Simulation summary

Formula	Case	Functional	Remark	Distance from La to its nearest atom [Å]
interstitial La in amorphous Na2Si2O5	charge +1, mean over cells' lowest sites	r²SCAN	this method missed its lab check; a learned potential made the glass	2.36